a calculation of effective masses (r²SCAN on HSE06's structure, without spin-orbit coupling) gives SnWO₄ in Pnna, #52 an energy separation to the next band at the valence band maximum of 0.15 eV.

PBEsol gives TbCuAs₂ in P4/nmm, #129 (remark: 4f moments left out) a net magnetic moment μ of 0.00 μB per atom.

GLLB-SC gives Y4O4S3 in Amm2 a theoretical offset of the lowest direct bandgap above the fundamental bandgap with the GLLB-SC functional of 0.00 eV.

r2SCAN gives Fe₃Ni₁₃ in P4/mmm, #123 a formation enthalpy of -0.09 eV per atom.